Calculated properties

According to r²SCAN ΔSCF on r²SCAN+rVV10 geometries, a C atom (bonded to 2 H and 2 C; one of 2 alike) of intact adsorbed Mg(EtCp)2 on silanol-terminated SiO₂ (α-cristobalite, (101) face) with 4.9 single ≡Si–OH sites per nm² (θ = 0.61 nm⁻²) (remark: not checked against measurements) has a core-level C 1s binding-energy shift (relative to C bonded to 2 H and 2 C in gaseous Mg(EtCp)2) of -0.90 eV, an initial-state part of the C 1s shift (relative to C bonded to 2 H and 2 C in gaseous Mg(EtCp)2) of -0.32 eV and a final-state (screening) part of the C 1s shift (relative to C bonded to 2 H and 2 C in gaseous Mg(EtCp)2) of -0.58 eV.